r2SCAN+U run on Y₇HfGeW₇O₃₂ in P1, no. 1 (remark: the magnetic order is undecided) finished: magnetic moment = 0.15 μ_B/atom
DFT-r2SCAN run on Hf₃Hg₄C₂ in P-3m1, no. 164 finished: magnetic moment = 0.00 μ_B/atom
r2SCAN+D4 run on Fr₃SbTe₃ in P2₁3, no. 198 finished: magnetic moment = 0.00 μ_B/atom
DFT-r2SCAN run on TaMnSb in F-43m, no. 216 finished: magnetic moment = 0.33 μ_B/atom
HSE06+D3 run on SiSe₂ in P4₂/nmc, no. 137 finished: magnetic moment = 0.00 μ_B/atom
r2SCAN+U run on FeGa₂O₄ in I4₁/amd, no. 141 finished: magnetic moment = 0.00 μ_B/atom
DFT-r2SCAN run on SrCu₉Al₄ in I4/mcm, no. 140 finished: magnetic moment = 0.00 μ_B/atom
DFT-HSE06 run on Sc₂TiO₅ in Pnma, no. 62 finished: magnetic moment = 0.00 μ_B/atom
DFT-r2SCAN run on orthorhombic Pr₂SiO₄Te (remark: 4f moments left out) finished: magnetic moment = 0.00 μ_B/atom
DFT-r2SCAN run on In₂Al₂C in R-3m, no. 166 finished: magnetic moment = 0.00 μ_B/atom
DFT-r2SCAN run on TlCrGeSeS₃ in P-1, no. 2 finished: magnetic moment = 0.00 μ_B/atom
DFT-r2SCAN run on Ba₂Nb₇O₁₀ in I4/mmm, no. 139 finished: magnetic moment = 0.00 μ_B/atom
DFT-r2SCAN run on Hf₃NiSb₇ in Pnma, no. 62 finished: magnetic moment = 0.00 μ_B/atom
DFT-r2SCAN run on Cr₂GeO₆ in P4₂/mnm, no. 136 finished: magnetic moment = 0.44 μ_B/atom
DFT-r2SCAN run on Ni₅Zn₂SiB₂ in P4/mbm, no. 127 finished: magnetic moment = 0.00 μ_B/atom
r2SCAN+rVV10 run on In₅Bi₃O in I4/mcm, no. 140 finished: magnetic moment = 0.00 μ_B/atom
DFT-r2SCAN run on Mo₂AuN in R-3m, no. 166 finished: magnetic moment = 0.00 μ_B/atom
DFT-r2SCAN run on Co2Ga2GeAs in R3m finished: magnetic moment = 0.00 μ_B/atom
DFT-r2SCAN run on TiNb₂C₃ in Immm, no. 71 finished: magnetic moment = 0.00 μ_B/atom
r2SCAN+D4 run on Bi3Te4 in R-3m finished: magnetic moment = 0.00 μ_B/atom
DFT-r2SCAN run on TaMo₂O₆ in P4₂/mnm, no. 136 finished: magnetic moment = 0.00 μ_B/atom
r2SCAN+rVV10 run on Ca₂ScSbN₄ in P2/c, no. 13 finished: magnetic moment = 0.00 μ_B/atom
DFT-r2SCAN run on TaNi₂Te₂ in Pnma, no. 62 finished: magnetic moment = 0.00 μ_B/atom
r2SCAN+rVV10 run on KSmTe₂ in R-3m, no. 166 (remark: 4f moments left out) finished: magnetic moment = 0.00 μ_B/atom
r2SCAN+rVV10 run on NaSr₄GaAs₂Te₃ in P2/m, no. 10 finished: magnetic moment = 0.00 μ_B/atom
r2SCAN+rVV10 run on MgAl₂O₄ spinel in Fd-3m, no. 227 finished: magnetic moment = 0.00 μ_B/atom
DFT-r2SCAN run on CdV₂O₄(OH)₂ in Pnma, no. 62 finished: magnetic moment = 0.18 μ_B/atom
DFT-r2SCAN run on GdCd11AsO8S3 in P1 (remark: the magnetic order is undecided) finished: magnetic moment = 0.29 μ_B/atom
DFT-r2SCAN run on Tl2Sc6N3S2 in P-3m1 finished: magnetic moment = 0.00 μ_B/atom
DFT-r2SCAN run on KPt₄Zn₂ in P4/mmm, no. 123 finished: magnetic moment = 0.00 μ_B/atom
DFT-r2SCAN run on K₂Br in P6₃/mmc, no. 194 finished: magnetic moment = 0.00 μ_B/atom
DFT-r2SCAN run on Pt₂TiO₆ in P4₂/mnm, no. 136 finished: magnetic moment = 0.00 μ_B/atom